Within transition-state theory on r2SCAN+rVV10 with PBEsol's prefactor, an isolated Mo adatom on a pseudomorphic Co monolayer on Rh(111) (remark: not checked against measurements; a lower route may have been missed; the adatom is metastable, as it's lower once it enters or rearranges the surface; it's partly embedded in the top layer; the added element's arrangement is assumed; the prefactor is assumed, and may be tenfold off) is found to have an exchange frequency per pathway with a surface atom at 25 °C of 19000 s⁻¹, an exchange frequency per pathway with a surface atom at 100 °C of 880000 s⁻¹, an exchange frequency per pathway with a surface atom at 250 °C of 6.8e+07 s⁻¹ and an exchange frequency per pathway with a surface atom at 400 °C of 7.6e+08 s⁻¹. a single W adatom on one layer of pseudomorphic Pd on Mo(110) was studied in transition-state theory on RPBE with r2SCAN+rVV10's prefactor (remark: not checked against measurements; the adatom is metastable, as it's lower once it enters or rearranges the surface; the added element's arrangement is assumed; the prefactor is assumed, and may be tenfold off), where its exchange frequency per pathway with a surface atom at 25 °C equals 5.9e+06 s⁻¹, its exchange frequency per pathway with a surface atom at 100 °C equals 9.6e+07 s⁻¹, its exchange frequency per pathway with a surface atom at 250 °C equals 2.3e+09 s⁻¹ and its exchange frequency per pathway with a surface atom at 400 °C equals 1.3e+10 s⁻¹. Within transition-state theory on PBEsol with r2SCAN+rVV10's prefactor, a single Mo adatom on Ta(110) with 0.25 ML Ru substituted into the top layer (remark: not checked against measurements; the added element's arrangement is assumed; the prefactor is assumed, and may be tenfold off) is found to have an exchange frequency per pathway with a surface atom at 25 °C of 1.4e-07 s⁻¹, an exchange frequency per pathway with a surface atom at 100 °C of 0.0012 s⁻¹, an exchange frequency per pathway with a surface atom at 250 °C of 38 s⁻¹ and an exchange frequency per pathway with a surface atom at 400 °C of 12000 s⁻¹. an isolated W adatom on Cu(100) under 1.5% biaxial compressive strain was studied in transition-state theory on RPBE with r2SCAN+rVV10's prefactor (remark: not checked against measurements; functionals disagree on its spin; the prefactor is assumed, and may be tenfold off), where its exchange frequency per pathway with a surface atom at 25 °C equals 18 s⁻¹, its exchange frequency per pathway with a surface atom at 100 °C equals 3200 s⁻¹, its exchange frequency per pathway with a surface atom at 250 °C equals 1.1e+06 s⁻¹ and its exchange frequency per pathway with a surface atom at 400 °C equals 2.9e+07 s⁻¹. Within transition-state theory on RPBE with r2SCAN+rVV10's prefactor, a single Mo adatom on W(110) with 0.25 ML In substituted into the top layer (remark: not checked against measurements; the added element's arrangement is assumed; the prefactor is assumed, and may be tenfold off) is found to have an exchange frequency per pathway with a surface atom at 25 °C of 6.3e-25 s⁻¹, an exchange frequency per pathway with a surface atom at 100 °C of 1.9e-17 s⁻¹, an exchange frequency per pathway with a surface atom at 250 °C of 6.8e-09 s⁻¹ and an exchange frequency per pathway with a surface atom at 400 °C of 0.00037 s⁻¹. a single Ir atom adsorbed on Ru(10-10) was studied in transition-state theory on PBEsol (remark: the same calculation in r2SCAN+rVV10 missed its lab check on barriers; the prefactor is assumed, and may be tenfold off), where its exchange frequency per pathway with a surface atom at 25 °C equals 3.9e-20 s⁻¹, its exchange frequency per pathway with a surface atom at 100 °C equals 1.2e-13 s⁻¹, its exchange frequency per pathway with a surface atom at 250 °C equals 3.2e-06 s⁻¹ and its exchange frequency per pathway with a surface atom at 400 °C equals 0.041 s⁻¹. Within transition-state theory on RPBE with PBEsol's prefactor, an isolated Ir adatom on Ir(110) (remark: the same calculation in r2SCAN+rVV10 missed its lab check on barriers; the prefactor is assumed, and may be tenfold off) is found to have an exchange frequency per pathway with a surface atom at 25 °C of 0.00026 s⁻¹, an exchange frequency per pathway with a surface atom at 100 °C of 0.36 s⁻¹, an exchange frequency per pathway with a surface atom at 250 °C of 1300 s⁻¹ and an exchange frequency per pathway with a surface atom at 400 °C of 130000 s⁻¹. a single Ru adatom on Co(0001) with 0.25 ML Zr substituted into the top layer was studied in transition-state theory on RPBE (remark: not checked against measurements; the added element's arrangement is assumed; the prefactor is assumed, and may be tenfold off), where its exchange frequency per pathway with a surface atom at 25 °C equals 3.6e-07 s⁻¹, its exchange frequency per pathway with a surface atom at 100 °C equals 0.0026 s⁻¹, its exchange frequency per pathway with a surface atom at 250 °C equals 65 s⁻¹ and its exchange frequency per pathway with a surface atom at 400 °C equals 18000 s⁻¹.